At the r2SCAN+rVV10 level, C17H17ClO4 (space group #2) shows an energy separation ΔE to the next valence band of 0.00 eV. At the r2SCAN+rVV10 level, C6H14F4N2O2Zr (space group P-1) shows an energy separation ΔE to the next valence band of 0.00 eV. At the r2SCAN+rVV10 level, C13H16N6O (space group #2) shows an energy separation ΔE to the next valence band of 0.08 eV. At the r2SCAN+rVV10 level, Bi4Ca3Ba2 (space group #14) shows an energy separation ΔE to the next valence band of 0.00 eV. According to r2SCAN, Na3Sc2B3O9 (space group #167) has an energy separation ΔE to the next valence band of 0.16 eV. According to r2SCAN, cubic scandium(III) oxide has an energy separation ΔE to the next valence band of 0.00 eV. According to r2SCAN, Be3As2O8 (space group #15) has an energy separation ΔE to the next valence band of 0.00 eV. According to r2SCAN+rVV10, ammonium bromide (space group #215) has an energy separation ΔE to the next valence band of 0.00 eV. According to r2SCAN, Ho3NdS6 (space group #11) has an energy separation ΔE to the next valence band of 0.33 eV. At the r2SCAN+rVV10 level, GaRb2As2 (space group #14) shows an energy separation ΔE to the next valence band of 0.00 eV. At the r2SCAN level, W2PrCsO8 (space group #15) shows an energy separation ΔE to the next valence band of 0.02 eV. According to r2SCAN+rVV10, SnAg2SrSe2S2 (space group #5) has an energy separation ΔE to the next valence band of 1.88 eV. According to r2SCAN+rVV10, InMgLaTe3 (space group #63) has an energy separation ΔE to the next valence band of 0.27 eV. At the r2SCAN+rVV10 level, AuSbS3 (space group #14) shows an energy separation ΔE to the next valence band of 0.01 eV. According to r2SCAN, Al3Sr3Ge2SbO14 (space group #150) has an energy separation ΔE to the next valence band of 0.00 eV. At the r2SCAN+rVV10 level, C9H14BrCl3 (space group P-1) shows an energy separation ΔE to the next valence band of 0.01 eV. At the r2SCAN+rVV10 level, C16H14Cl3N3O (space group #2) shows an energy separation ΔE to the next valence band of 0.04 eV. At the r2SCAN level, A-type samarium(III) oxide shows an energy separation ΔE to the next valence band of 0.27 eV. According to r2SCAN+rVV10, PdCs3Cl5 (space group #127) has an energy separation ΔE to the next valence band of 0.00 eV. According to r2SCAN+rVV10, C18H14Cl2OTi (space group #2) has an energy separation ΔE to the next valence band of 0.04 eV. At the r2SCAN+rVV10 level, InErPbCl6 (space group #163) shows an energy separation ΔE to the next valence band of 0.00 eV. At the r2SCAN level, SnSrCs2O4 (space group #82) shows an energy separation ΔE to the next valence band of 0.00 eV. At the r2SCAN+rVV10 level, Zr2I5Cl (space group #38) shows an energy separation ΔE to the next valence band of 2.27 eV. At the r2SCAN+rVV10 level, Pa2CaSr3P6 (space group #12) shows an energy separation ΔE to the next valence band of 0.00 eV. According to r2SCAN+rVV10, C12H15ClN2O5 (space group P-1) has an energy separation ΔE to the next valence band of 0.00 eV. According to r2SCAN+rVV10, AgYCaTe3 (space group #63) has an energy separation ΔE to the next valence band of 0.01 eV. According to r2SCAN+rVV10, C16H12FIO2S (space group P-1) has an energy separation ΔE to the next valence band of 0.08 eV. According to r2SCAN, ZnSiAsP (space group #24) has an energy separation ΔE to the next valence band of 0.03 eV. According to r2SCAN+rVV10, Ba2Sb2O2Se3 (space group C2/m) has an energy separation ΔE to the next valence band of 1.33 eV. According to r2SCAN, AuK3H4 (space group #59) has an energy separation ΔE to the next valence band of 0.00 eV. At the r2SCAN+rVV10 level, MgSb4Se7 (space group P-3m1) shows an energy separation ΔE to the next valence band of 0.33 eV. At the r2SCAN+rVV10 level, CuPO4 (space group #9) shows an energy separation ΔE to the next valence band of 0.08 eV.